Simulation summary

Task: estimate the TASK result for CaC2-type BaO₂(100) (20.8 Å thick) (remark: doubtful: the result may have an error that comes from the set-up or the analysis).
Answer: theoretical energy band gap 2.97 eV

Q: What does BEEF-vdW give for a (010) thin film of Au1 Ca1 Zn2 (~10 Å thick, indexed on the ordered crystal's axes, outermost Ca replaced by Sr)?
A: The theoretical energy band gap is 0.00 eV.